compound & symmetry & system & method & lowest zone-center optical phonon frequency (negative if imaginary) [cm^-1] \\
\hline
La$_2$W$_4$SiGe$_3$C$_2$ & I4mm, no. 107 & [110] axis strained uniaxially by -1.6% & PET-MAD-S 1.6 (machine-learned potential) & 88.51 \\